Simulation summary

formula	symmetry	system	theory	remark	¹¹¹Cd principal hyperfine coupling of smallest magnitude [MHz]	intermediate-magnitude principal value of the ¹¹¹Cd hyperfine tensor [MHz]	largest-magnitude principal value of the ¹¹¹Cd hyperfine tensor [MHz]
4H-SiC	-	cadmium atom occupying a silicon lattice site (Cd_Si), 4H polytype, charge 0, spin 1, on the hexagonal site of Si, about Cs symmetry, nucleus: Cd with 4 C at 2.11 to 2.20 Å, part of the defect, 2.18 Å from the atom with the most spin	HSE06	the isotropic part lacks core polarization	284	286	411
wurtzite GaN	P63mc	Ca on Ga's site next to Cd on Ga's site, charge +1, spin 3/2, about C1 symmetry, nucleus: Cd with 4 N at 2.12 to 2.17 Å, part of the defect, 4.01 Å from the atom with the most spin	HSE06	a state with opposed spins is lower; the ground state is unsure; the isotropic part lacks core polarization	243	264	284